DFT results

## rhombohedral LaInS2 (space group R-3m, rhombohedral)
vdW-DF3-opt2 results
volume: 33.5 Å³/atom

## rhombohedral LiCuHfBr6 (space group R3, rhombohedral)
DFT (PBEsol) results
remark: doubtful
mean electron effective mass: 1.50 m_e

## trigonal LiIrSe2 (space group P-3m1, trigonal)
SevenNet-l3i5 (machine-learned potential) results
bulk modulus: 50 GPa

## La4NiAl3 (space group Pmm2)
r2SCAN+rVV10 results
formation energy: -0.34 eV/atom

## monoclinic SrPdO3 (space group C2/m, monoclinic)
LMBJ results
calculated smallest direct gap: 2.885 eV

## tetragonal Sc2PdZn (space group P4/mmm, tetragonal)
optB88-vdW results
calculated band gap: 0.00 eV

## Ca2AsPS6 (space group R3), +0.5% biaxial strain in the (0001) plane
HSE06+D3 results
lowest optical phonon at the zone centre (negative if imaginary): 35.18 cm⁻¹

## orthorhombic Zr4Ag4AlGa3 (space group Imm2, orthorhombic)
hybrid DFT (HSE06) results
remark: doubtful: the cell and its end members may not have kept one structure
energy of mixing from ZrAgAl and ZrAgGa in the P-6m2 structure: -0.158 meV/atom